- silicon-rich a-SiN:H ([H] = 13 at.%, cell composition Si$_{52}$N$_{56}$H$_{16}$), reaction Si-Si + H2 → Si-H + H-Si of one molecule with one Si-Si bond, at one 2.26 Å Si–Si bond selected for a low-lying TS, attacked centre linked to 3 N and 1 Si, leaving centre to 3 N and 1 Si with its back bonds at 96°, 109° and 122° to that bond: transition-state theory on r2SCAN+rVV10 (remark: not checked against measurements; the glass is a bond-switching model; may be several orders of magnitude too high; a higher saddle may lie on the way; no tunnelling or back reaction) log10 of the rate constant in s⁻¹ from the pre-reaction complex at 25 °C -23.6, lg r at 25 °C (reaction frequency r per bond in s⁻¹, gas uptake equilibrated at 1 bar) -25.2
- 4H-carborundum, $\mathrm{N_{C}}$-$\mathrm{P_{Si}}$, 4H polytype, charge 0, Cs symmetry, local vibrational mode: the 2nd highest of 3, mostly of atoms other than the defect's P and N, in a phonon gap: r2SCAN (remark: its lab check passed, but had no case like this) change in harmonic vibrational frequency when carbon-13 replaces one carbon-12 atom 1.80 Å from the defect's phosphorus -6.4 cm^-1
- amorphous InGaO_x (In/Ga = 3/1), O atom (neighbours Ga at 1.89 Å (which has 4 O), Ga at 1.99 Å (5 O), In at 2.20 Å (6 O), In at 2.31 Å (7 O); 2.47 Å from the defect) at interstitial H (charge -1; as H on metal; nearest metals Ga at 1.7 Å, In at 2.0 Å, Ga at 2.6 Å, In at 3.6 Å and Ga at 3.7 Å): LAK ΔSCF on r2SCAN geometries (remark: not checked against measurements; a learned potential made the glass; usually not the lowest form at this charge; without the cell's charged background, about 0.2 eV higher per unit of positive charge) O 1s core-level binding energy shift relative to the O average in the defect-free film -0.11 eV
- Al2O3 on Si(001), O atom (bonded to 1 Si at 1.61 Å and 1 Al at 1.76 Å with an angle of 131°; 3.0 Å from the defect's centre; 0.2 Å into the amorphous Al2O3 from the interface) at a Si dangling bond (backed by two Si and one O) with P in place of the Si (charge -1; spin moment 1 μB; 0.8 Å into the Si from the interface) in a stack: r2SCAN ΔSCF on HSE06 geometries (remark: atoms' shifts narrowly missed their lab check; one small model of the interface; the mean of any spin-split line; includes a wider rearrangement of the stack) O 1s core-level shift relative to the same atom in the defect-free structure -1.20 eV
- zirconium(IV) silicate (I4$_1$/amd), $\mathrm{F_{O}}$-$\mathrm{N_{O}}$, charge -1, spin 1/2, about Cs symmetry, nucleus: O with 1 Si at 1.61 Å and 2 Zr at 2.15 to 2.18 Å, 2.15 Å from the atom with the most spin: r2SCAN on HSE06 geometries (remark: this charge is never the stable one; the sign means little, as η is near 1) C$_Q$(¹⁷O) -2.62 MHz
- amorphous InGaO_x (In/Ga = 1/5), O atom (bonded to 3 Ga; 3.01 Å from the defect) at interstitial H (charge +1; as a hydroxyl; nearest metals Ga at 2.2 Å, Ga at 2.5 Å, In at 2.6 Å, Ga at 2.8 Å and Ga at 3.0 Å): LAK on r2SCAN geometries (remark: such values missed their lab check; a learned potential made the glass) ¹⁷O C_Q 4.03 MHz
- barium difluoride (Fm-3m), CaF2 prototype, tensile axis ∥ [110], all other σ$_{ij}$ = 0: r2SCAN (remark: past the first instability in r2SCAN) separation of the barium–fluorine neighbours most extended by the load at 17.5% applied tensile strain 2.945 angstrom, separation of the barium–fluorine neighbours most extended by the load at 20% applied tensile strain 2.992 angstrom, separation of the barium–fluorine neighbours most extended by the load at 22.5% applied tensile strain 3.041 angstrom, separation of the barium–fluorine neighbours most extended by the load at 25% applied tensile strain 3.092 angstrom, separation of the barium–fluorine neighbours most extended by the load at 27.5% applied tensile strain 3.143 angstrom, separation of the barium–fluorine neighbours most extended by the load at 30% applied tensile strain 3.195 angstrom
- InAlP$_2$ in the P-4m2 structure with 3.12% substitution of Al by Ge (3.4×10²⁰ cm⁻³), long-range-ordered alloy, regularly spaced neutral dopants, constrained to the pristine r2SCAN cell: r2SCAN (remark: not checked against measurements) ⟨Δa/a⟩ expected on full cell relaxation 0.065 %, c-axis strain ε$_c$ for an unconstrained cell 0.012 %, relative linear expansion perpendicular to c expected on cell optimization 0.091 %, fractional lattice constant change divided by dopant number density 1.90 Å3, computed ΔE$_g$ from dopant-induced strain only 0.006 eV
- pristine Ru(0001), band of the rock of CH3 bonded to three Ru (the higher in wavenumber of 2 such; one mode per cell) at the reacting site before the step Me* + H* → CH4 (earlier: CH4 dissociates at a bond to H), 1.0 nm² surface cell: PBEsol (remark: not checked against measurements) surface-normal component of the infrared intensity per cell 0.0 km/mol
- amorphous HfO2 with 6.7 F per nm², C atom (bonded to 3 H and Al; C-Al 1.93 Å) of intact adsorbed AlMe2Cl, coverage 0.84 per nm²: PBEsol ΔSCF on r2SCAN+rVV10 geometries (remark: not checked against measurements; one small patch, and a learned potential made the glass; the surface is metastable, as it has a lower form) shift in C 1s binding energy from that of C bonded to 3 H and Al in gas-phase dimethylaluminum chloride (DMAC) -1.65 eV
- Al(CH$_3$)$_2$Cl* → Al(CH$_3$)Cl* + CH$_3$* on the Al/Ir-terminated IrAl(110) surface with 3.9 preadsorbed Al atoms/nm², supercell area of 1.02 nm²: r2SCAN+rVV10//rev-vdW-DF2 (remark: the same calculation in rev-vdW-DF2 missed its lab check on clean surfaces' barriers; the saddle is mainly another motion than the bond's breaking; further bonds break past the saddle) E$_a$,app (from the gas-phase reactant) -1.45 eV
- Si(111) covered by 1 ML Cl (one per top Si atom), etch step H(g) → H (on the site's own Si), with the surface's Si-Si (the named bond) parted (the first reaction of H• near the Si-Si back bond of (*Si)2SiCl2; once the site has reacted with 1 Cl2), 1.15 nm² supercell: rev-vdW-DF2//r2SCAN+rVV10 (remark: not checked against measurements; an adsorbed atom starts beneath the surface; includes the strain of a crowded layer) ΔE$_{rxn}$ (separated reactants → product) -2.34 eV
- argutite (germanium oxide), titanium interstitial migration, path: the lowest for long-range travel along one line, charge +2: r2SCAN (remark: a rival form or path lies close; a doubtful electronic state; it may have changed its form; not checked against measurements) migration energy at +2% biaxial strain in the (001) plane 1.596 eV
- perovskite CaTiO$_3$:Bi,Sc (2 Bi_Ca + 2 Sc_Ti per 8 f.u.), single SQS, zero stress, space group P1, pseudocubic axes with a ≤ b ≤ c: PBEsol (remark: the same calculation in r2SCAN+rVV10 missed its lab check; the perovskite cell's tilts and polarity may come from its cation order; the cell is polar, so this may be a frozen ferroelectric's response) soft-mode frequency ω$_s$ in the a direction 159 cm^-1, frequency of the soft mode polarized along b 102 cm^-1, frequency of the soft mode polarized along c 134 cm^-1, relative contribution of the soft mode to the lattice dielectric constant along a 0.12, fractional soft-mode contribution to ε$_{ion}$ along b 0.14, proportion of the ionic dielectric response along c arising from the soft phonon 0.11
- cobalt metal (P6$_3$/mmc), (0001) cleavage with V replacing Co atoms at the fracture plane, V areal density 4.78 nm⁻², i.e. 1 per 4 in-plane primitive cells, uncharged cell, interlayer spacing 1.98 Å at the cut: PBEsol maximum atomic moment m$_{max}$ at a rigid cleavage opening of 0.57 Å 1.74 μB
- SiH$_3$SiHSiH$_3$ adsorbed on Si-terminated NiSi$_2$(111) precovered with 8.7 Cl per nm², supercell area of 1.15 nm²: rev-vdW-DF2 (remark: this method missed its lab check on clean surfaces; the surface itself rearranges) formation energy relative to SiH$_4$(g) and H$_2$(g) 0.66 eV, change in E$_{ads}$ with respect to the pristine surface (positive = less strongly bound) 1.51 eV
- isolated Mg adatom at the B-type step (triangular microfacet) on Ir(111): RPBE (remark: the same calculation in r2SCAN+rVV10 missed its lab check on metal adatoms) adsorption energy of the adatom attached to the step from the lower terrace, free-atom reference (negative = bound) -2.866 eV
- hexagonal La2O3 (P-3m1), Hf on La's site next to a vacancy of La, charge -1, spin 1/2, about C1 symmetry, nucleus: O with 1 Hf at 2.09 Å, 1 O at 2.20 Å and 2 La at 2.41 to 2.56 Å, part of the defect, 2.2 Å from the atom with the most spin: DD-PBE0 on HSE06 geometries (remark: this charge is never the stable one; not fully relaxed) ¹⁷O isotropic hyperfine coupling constant -66.5 MHz, ¹⁷O dipolar hyperfine coupling T (A∥ = a$_{iso}$ + 2T) -72.7 MHz, C$_Q$(¹⁷O) -7.20 MHz, spin-up minus spin-down electron count in the atom's Voronoi cell 0.461 electrons
- amorphous In-Zn oxide (In:Zn = 1:1), O atom (bonded to 4 In; 2.62 Å from the defect) at interstitial H (charge -1; as H on metal; nearest metals In at 1.9 Å, In at 2.0 Å, In at 2.6 Å, In at 3.2 Å and In at 3.5 Å): r2SCAN (remark: not checked against measurements; a learned potential made the glass; usually not the lowest form at this charge; without the cell's charged background, about 0.2 eV higher per unit of positive charge; with the core hole its sign may differ) O 1s binding energy shift in the initial-state approximation, relative to the O mean in the pristine film 0.01 eV, initial-state O 1s core-level shift (CLS) from the same atom's binding energy in the pristine structure -0.07 eV
- sixfold-coordinated site on the α-AlF$_3$ (01-12) surface, ligand transfer F* + AlCl(CH3)2 → CH3* + AlFCl(CH3), which hands CH3 to a top Al atom (originally bonded to 6 F; already with 1 CH3 in place of as many F), 1.92 nm² supercell: rev-vdW-DF2//r2SCAN+rVV10 (remark: r2SCAN+rVV10 missed its lab check on barriers; a lower path may exist) activation energy from the adsorbed state 2.10 eV, E$_{TS}$ − E$_{separated}$ reactants 0.23 eV, energy barrier of the back reaction from the adsorbed products 0.53 eV
- a-SiO$_2$ with a free-OH surface coverage of 1.4 groups/nm², etch step (*O)SiF3 + HF(g) + NH3(g) → *OH + NH3(g) + SiF4(g) (HF breaking the last Si-O back bond, with NH3 as the proton's relay; once the site has reacted with 2 HF), surface Si with pre-reaction bonds to F of 1.56, 1.57 and 1.58 Å and to O of 1.59 Å, of which the 1.59 Å one breaks, lateral cell area 1.45 nm²: RPBE//r2SCAN+rVV10 (remark: not checked against measurements; one patch of a glass that a learned potential made; one site of one small amorphous model; the product is barely a minimum; the surface is metastable, as it has a lower form) reaction energy from separated reactants to adsorbed products -0.44 eV, desorption energy E$_{des}$ of both gas-phase products 0.10 eV
- Ni$_3$Sn$_4$ (C2/m): RPBE (remark: not checked against measurements) λ 0.276, transport electron–phonon coupling strength λ$_{tr}$^xx, x along a 0.286, yy component of the transport electron-phonon coupling constant λ$_{tr}$ (along b) 0.284, λ$_{tr}$ (zz) 0.287, logarithmic mean phonon energy, ω$_{log}$ 12.8 meV
- AlN(10-10), with one OH on each top Al and one H on each top N, surface O atom (bonded to Al, and to In of the adsorbate; accepting an H bond from N, accepting an H bond from O; level with the adsorbate-free surface's top heavy atom) beside the adsorbed product of the step O-H* + InMe3 → O-InMe2* + CH4, coverage 1.08 per nm²: PBEsol ΔSCF on r2SCAN+rVV10 geometries (remark: its lab check passed, but had no case like this; the surface is metastable, as it has a lower form; the product may have lower forms) O 1s binding energy (referenced to the vacuum level of the adsorbate-free surface, calibrated to one measured line) 534.19 eV
- an intermediate of the gas-phase insertion TiCl4 + GeH2 → Ti(GeH2Cl)Cl3, singlet, with both the old and the new bonds, off the path: ωB97X-D3(BJ) molar entropy at 298 K and 1 bar referenced to the isolated reactants -152.6 J/(mol K), Ti–H bond length (additional bond between the reactants) 1.97 angstrom, Ti-H MBO (additional reactant–reactant bond) 0.32, sum of Hirshfeld charges on the atoms of the first reactant -0.15 e
- amorphous GaZnO_x (Ga/Zn = 5/1), O atom (bonded to 2 Ga; 3.60 Å from the defect) at an O vacancy (charge +2; the missing O was bonded to 2 Ga and 2 Zn; nearest metals Ga at 2.2 Å, Ga at 2.4 Å, Zn at 2.5 Å, Zn at 2.8 Å and Ga at 3.4 Å): LAK on r2SCAN geometries (remark: such values missed their lab check; a learned potential made the glass) ¹⁷O C_Q 4.95 MHz
- first transition state in the aqueous cleavage of the Si-O bond of Si(CH3)2(OH)-OSi(OH)3 (a cluster model of a low-k organosilicate) by OH⁻ with N(CH3)4⁺, 3 further explicit waters, etchant at 1 mol/L, its parts already together, associative path; at this point: Si-O forms and H transfer: ωB97M-V/SMD//B3LYP-D4 bond order (Wiberg) of the Si–O linkage to the departing fragment 0.68, intrinsic atomic orbital (IAO) charge on the Si center 1.66 e, q$_{IAO}$(leaving O) -1.01 e, Wiberg bond index of the forming Si–O bond 0.23
- neutral Ta atom interacting with a neutral Hg atom in vacuum, energies in the center-of-mass system, collision at zero impact parameter, lowest state found: scalar-relativistic ωB97M-V (remark: not checked against measurements; lacks spin-orbit coupling, which matters here) r$_{min}$ at 1 eV 2.349 angstrom, r$_{min}$ at 3 eV 2.129 angstrom, r$_{min}$ at 10 eV 1.842 angstrom, r$_{min}$ at 30 eV 1.559 angstrom, r$_{min}$ at 100 eV 1.262 angstrom
- monoclinic zirconium oxide (P2$_1$/c), $\mathrm{Hf_{Zr}}$-$\mathrm{La_{Zr}}$, charge 0, spin 1/2, about C1 symmetry, nucleus: La with 7 O at 2.25 to 2.45 Å, part of the defect, 2.38 Å from the atom with the most spin: HSE06 (remark: a lower, rearranged state exists) spin-up minus spin-down electron count in the atom's Voronoi cell 0.021 electrons, net s-electron spin within the atom's projector augmented-wave sphere 0.003 electrons, integrated p spin density inside the atomic PAW sphere 0.014 electrons, d-projected spin magnetization within the atom's PAW sphere 0.003 electrons, f-orbital spin population in the atom's PAW sphere 0.003 electrons
- amorphous InZnO_x (In/Zn = 2/1), Zn atom (with a share of the trapped electrons; neighbours O at 1.97, 2.07 and 2.14 Å; nearest metal In at 2.60 Å; 1.72 Å from the defect) at an O vacancy (charge 0; the missing O was bonded to 1 In and 2 Zn; nearest metals Zn at 1.7 Å, In at 1.8 Å, Zn at 2.4 Å, In at 3.5 Å and In at 3.5 Å): r2SCAN (remark: not checked against measurements; a learned potential made the glass; includes a lasting rearrangement of the glass; with the core hole its sign may differ) Zn 1s binding energy shift in the initial-state approximation, relative to the Zn mean in the pristine film 0.88 eV, initial-state Zn 1s core-level shift (CLS) from the same atom's binding energy in the pristine structure 0.63 eV
- metal-insulator-metal stack (monoclinic HfO$_2$(001), Ti$_3$AlC(001) electrodes), O atom (bonded to 4 Hf at 2.11 to 2.37 Å; 3.7 Å from the defect's centre; 4.3 Å into the monoclinic HfO2(001) from the electrode's outer plane) at H on O's site (1.6 Å into the monoclinic HfO2(001) from the electrode's outer plane) in a stack: LAK ΔSCF on r2SCAN geometries (remark: atoms' shifts narrowly missed their lab check; one small model of the interface; the stack's own moments are left out; the shift's zero is unsure by a few tenths of an eV) O 1s binding energy shift referenced to the average in defect-free monoclinic HfO$_2$(001) at 3–5.5 Å from the metal -0.06 eV
- gallium monophosphide, $\mathrm{Ga_{i}}$ center, spin state with total moment 1 μB for defect charge 0 and 0 μB for defect charge -1: DD-r2SCAN (remark: one charge is never the lowest (negative U); the carrier changes its orbital on the way; such barriers missed their lab check, and real ones can be far lower) Marcus barrier for electron capture in charge state 0 0.15 eV, Marcus activation energy for hole capture by the defect in charge state -1 1.81 eV
- anatase TiO$_2$(001) hydroxylated to 4.7 terminal OH groups/nm², C atom (in CH3O3S; bonded to 3 H and S) of the adsorbed product of the step OH* + MeSO3H → O3SMe* + H2O, θ = 0.78 nm⁻²: r2SCAN ΔSCF on r2SCAN+rVV10 geometries (remark: not checked against measurements; the real surface's full reconstruction is left out; the product may have lower forms) C 1s core-level shift (CLS) referenced to C with 3 H and one S as bonded neighbors in the free methanesulfonic acid molecule -0.97 eV, initial-state part of the C 1s shift (relative to C bonded to 3 H and S in gaseous MeSO3H) 0.31 eV, final-state (screening) part of the C 1s shift (relative to C bonded to 3 H and S in gaseous MeSO3H) -1.28 eV